Calculated properties

## Si, Ge-C pair (Ge(Si)–C(i)), charge 0, Cs symmetry, atom: the defect's C, with 3 Si as neighbours
r²SCAN results
on-site force constant (stiffest axis, with all other atoms held): 33.5 eV/Å²
on-site force constant (middle axis, with all other atoms held): 29.8 eV/Å²
on-site force constant (softest axis, with all other atoms held): 1.63 eV/Å²

## quartz (SiO2) [No. 154], C-vacancy pair (C(Si)–V(Si)), charge 0, C1 symmetry, atom: the defect's O, with 2 O as neighbours
r²SCAN results
remark: may depend on the cell's size and k-points
on-site force constant (stiffest axis, with all other atoms held): 28.0 eV/Å²
on-site force constant (middle axis, with all other atoms held): 16.8 eV/Å²
on-site force constant (softest axis, with all other atoms held): 5.68 eV/Å²

## beta-Si3N4 [P63/m], C on N's site next to interstitial O, charge +1, Cs symmetry, atom: the defect's C, with 1 O and 2 Si as neighbours
r²SCAN results
on-site force constant (stiffest axis, with all other atoms held): 74.0 eV/Å²
on-site force constant (middle axis, with all other atoms held): 36.4 eV/Å²
on-site force constant (softest axis, with all other atoms held): 7.08 eV/Å²

## 4H-SiC [P63mc], N on C's site next to interstitial N, 4H polytype, charge 0, Cs symmetry, atom: the other of the defect's two N, with 1 N and 2 Si as neighbours
r²SCAN results
on-site force constant (stiffest axis, with all other atoms held): 50.5 eV/Å²
on-site force constant (middle axis, with all other atoms held): 43.2 eV/Å²
on-site force constant (softest axis, with all other atoms held): 5.96 eV/Å²

## polar orthorhombic HfO2 [No. 29], H at an interstitial site, charge -1, C1 symmetry, atom: the defect's H, with 3 Hf and 5 O as neighbours
r²SCAN results
on-site force constant (stiffest axis, with all other atoms held): 9.29 eV/Å²
on-site force constant (middle axis, with all other atoms held): 6.42 eV/Å²
on-site force constant (softest axis, with all other atoms held): 4.29 eV/Å²
harmonic zero-point energy with H less that with D: 71 meV

## alpha-Al2O3 [No. 167], N-on-O substitution, charge +2, C1 symmetry, atom: the defect's N, with 1 O and 3 Al as neighbours
r²SCAN results
on-site force constant (stiffest axis, with all other atoms held): 25.3 eV/Å²
on-site force constant (middle axis, with all other atoms held): 17.5 eV/Å²
on-site force constant (softest axis, with all other atoms held): 9.47 eV/Å²

## wurtzite GaN [P63mc], As on N's site next to interstitial H, charge +1, Cs symmetry, atom: the defect's H, with 1 N and 1 Ga as neighbours
r²SCAN results
on-site force constant (stiffest axis, with all other atoms held): 34.2 eV/Å²
on-site force constant (middle axis, with all other atoms held): 4.63 eV/Å²
on-site force constant (softest axis, with all other atoms held): 2.24 eV/Å²
harmonic zero-point energy with H less that with D: 87 meV

## sinoite (Si2N2O), N-H pair (N(O)–H(i)), charge 0, Cs symmetry, atom: the defect's N, with 1 H and 2 Si as neighbours
r²SCAN results
on-site force constant (stiffest axis, with all other atoms held): 55.3 eV/Å²
on-site force constant (middle axis, with all other atoms held): 49.9 eV/Å²
on-site force constant (softest axis, with all other atoms held): 5.05 eV/Å²

## C [No. 227], O at an interstitial site, charge 0, C2 symmetry, atom: the defect's O, with 2 C as neighbours
r²SCAN results
on-site force constant (stiffest axis, with all other atoms held): 147.3 eV/Å²
on-site force constant (middle axis, with all other atoms held): 33.9 eV/Å²
on-site force constant (softest axis, with all other atoms held): 5.54 eV/Å²

## monoclinic ZrO2 [P21/c], Al on Zr's site next to interstitial H, charge 0, C1 symmetry, atom: the defect's H, with 1 O as neighbours
r²SCAN results
on-site force constant (stiffest axis, with all other atoms held): 46.5 eV/Å²
on-site force constant (middle axis, with all other atoms held): 3.26 eV/Å²
on-site force constant (softest axis, with all other atoms held): 0.98 eV/Å²
harmonic zero-point energy with H less that with D: 88 meV

## zinc-blende Si0.5Ge0.5 [No. 216], S-on-Si substitution, an ordered alloy, charge +2, Td symmetry, atom: the defect's S, with 4 Ge as neighbours
r²SCAN results
on-site force constant (stiffest axis, with all other atoms held): 6.10 eV/Å²
on-site force constant (middle axis, with all other atoms held): 6.03 eV/Å²
on-site force constant (softest axis, with all other atoms held): 6.02 eV/Å²

## 2H-MoS2 [P63/mmc], C on S's site next to Cl on S's site, 2H polytype, at the measured lattice, charge -1, C3v symmetry, atom: the defect's C, with 3 Mo as neighbours
r²SCAN results
on-site force constant (stiffest axis, with all other atoms held): 17.6 eV/Å²
on-site force constant (middle axis, with all other atoms held): 17.1 eV/Å²
on-site force constant (softest axis, with all other atoms held): 14.7 eV/Å²